DFT results

hydroxylated (0001) surface of α-Al2O3 with a bridging OH density of 15.3 nm⁻², C atom (in a molecule with no bond to the surface; bonded to O and Co; one of 6 alike) of intact adsorbed dicobalt hexacarbonyl tert-butylacetylene, surface coverage 0.73 nm⁻² by r2SCAN ΔSCF on r2SCAN+rVV10 geometries (remark: its lab check passed, but had no case like this; less sure, as electrons probably drifted into a level that the hole pulls down) → C 1s binding energy (referenced to the vacuum level of the adsorbate-free surface, calibrated to one measured line) 292.30 eV
anatase TiO2 supercell of 16 formula units with 1 Sc substituting for Ti and 1 Cl for O, stress-free Pm cell, most stable ordering found, in the frame of the ideal anatase cell with a ≤ b by DFT (LDA) (remark: not checked against measurements; includes local shifts around the defects) → average Ti polar off-centering along a 0.040 Å, average Ti polar off-centering along b 0.000 Å, mean polar off-centring of titanium along the c axis 0.006 Å
Si0.5Ge0.5(100)-(2×1):Cl surface with one Cl bonded to each dimer atom, one impact of a neutral 25 eV Kr atom, normal incidence, aim point 0.1 Å from the highest-lying Si, line–atom distances 0.64 Å (Cl, 1.9 Å above top) and 0.10 Å (Si, at top), 0 K slab, depth = distance below the highest host atom, negative when above by r2SCAN molecular dynamics (remark: one trajectory, not a mean) → substrate kinetic energy Ek at 1.3 fs 0.00 eV, substrate kinetic energy Ek at 9.8 fs 0.00 eV, substrate kinetic energy Ek at 18.5 fs 0.02 eV, substrate kinetic energy Ek at 27.5 fs 0.81 eV, substrate kinetic energy Ek at 33.7 fs 4.26 eV, substrate kinetic energy Ek at 40.4 fs 10.48 eV
saddle point for breaking the Zr-O bond of the Zr(OH)3-OZr(OH)3 cluster (ZrO2 model) by the OH⁻ anion in water, 2 further explicit waters, etchant at 1 mol/L, hydrolysis; at this point: Zr-O breaks by ωB97M-V/SMD//B3LYP-D4 → Wiberg bond order (WBO) of the zirconium–oxygen bond to the leaving group 0.06, intrinsic atomic orbital (IAO) charge on the Zr center 1.74 e, leaving-oxygen IAO charge -0.89 e